DFT results

## Si on C's site near the interface of nitrided SiO2 on the polar faces of 4H-SiC, 3.8 Å into the 4H-SiC from interface 1, the Si face, (0001), of 4H-SiC against nitrided SiO2, at a site bonded to 4 Si
HSE results
remark: one site in one model; this method missed its lab check
transition level above valence band of 4H-SiC (+1/0): 0.29 eV
transition level below conduction band of 4H-SiC (+1/0): 2.84 eV
transition level above valence band of amorphous SiO2 (+1/0): 2.81 eV
transition level below conduction band of amorphous SiO2 (+1/0): 4.67 eV

## unpassivated clean AlN(10-10) surface, reaction GeH4(g) → GeH3* + H* (dissociative adsorption; GeH3 goes to the Al atom and H to the N atom) at two top atoms that face each other across a trough (bare Al and bare N), lateral cell area of 1.23 nm²
HSE06-D3(BJ)//r2SCAN+rVV10 results
remark: r2SCAN+rVV10 missed its lab check on barriers
activation barrier (from the adsorbed state): 0.36 eV
transition-state energy (relative to the separated reactants): -0.33 eV
reverse barrier: 1.84 eV

## the gas-phase dissociation Mn(NH2)(CO)3 → Mn(NH2)(CO)2 + CO
PBE0-D3(BJ)//ωB97X-D3(BJ) results
remark: not checked against measurements; a ground state's spin is unsure
bond dissociation energy at 0 K: 1.03 eV

## beta-N4Si3, P_{i} defect, q = +2, spin 1/2, defects at 1×10²⁶ m⁻³, phonon-electron scattering omitted, mean over crystal directions
HSE06 (partly with r2SCAN force constants) + T-matrix and Boltzmann transport results
remark: the same calculation in r2SCAN missed its lab check on dopants that give free carriers; the defect's scattering is probably a little low; leaves out scattering by the defect's spin or reorientation; this method makes the pure crystal's conductivity far too high; a defect's relative effect may be much too large
reduction of the lattice thermal conductivity at 300 K: 50 %

## reaction HfCpCl3* → HfCpCl2* + Cl* on Hf/N-terminated HfN(100)
optB88-vdW//rev-vdW-DF2 results
remark: this method puts whole depositions too far uphill
reaction energy (each species adsorbed separately): -0.04 eV

## Ta2O5 (amorphous), one triplet O2 molecule, one amorphous cell, at the diffusion path's bottleneck, nearest atom 2.19 Å from its center in the gas-free matrix, minimum penetrant–matrix distance O–O 2.29 Å
r2SCAN+rVV10 results
remark: not checked against measurements; a learned potential made the glass; bonds of the glass change; the search can miss sites where the gas takes an electron or reacts; the gas only turns or shifts at the saddle; the top is approximate, as no saddle converged
barrier to permeation (highest point of the easiest path through the glass, relative to the free gas): 2.02 eV
barrier to diffusion (highest point of the easiest path through the glass, relative to the lowest site): 2.02 eV
zero-point correction to the barrier to permeation: 0.05 eV

## diamond(111), with one H on each top C atom, after replacing 18.3 H per nm² by Cl, A = 0.88 nm² per surface cell
r2SCAN+rVV10 results
remark: a rebuilt layer, which a real surface needn't reach; this method missed its lab check on level shifts
shift of the vacuum level from the unmodified surface (against the potential deep in the slab): 2.85 eV

## magnesium and tantalum co-doped HfO2, antipolar orthorhombic phase (Pbca), at 3.12% and 6.25% of cation sites, respectively, stress-free, Hf29Ta2MgO64 SQS supercell, one configuration
r2SCAN+rVV10 results
remark: not checked against measurements
shortest edge of the pseudocubic cell: 4.979 Å
middle edge of the pseudocubic cell: 5.039 Å
longest edge of the pseudocubic cell: 5.208 Å